DFT results

* Fm-3m NaCl(110) on P63/mmc CuAlO2(10-10), fit 2: r2SCAN+rVV10 work of separation 0.379 J/m², shortest distance across 2.43 Å, interface dipole -1.38 eV
* tetragonal MnIr(112) deposited on cubic GaP(110): r2SCAN+rVV10 shortest distance across 2.22 Å, interface dipole -0.614 eV
* α-GaGeTe(0001) deposited on rhombohedral Ag3AsSe3(11-20): r2SCAN+rVV10 work of separation 0.275 J/m², shortest distance across 2.84 Å, interface dipole -0.776 eV
* Hf6Al2O [Fm-3m], partner: Mg(0001): r2SCAN+rVV10 work of adhesion to Mg(0001) by r2SCAN+rVV10 2.21 J/m²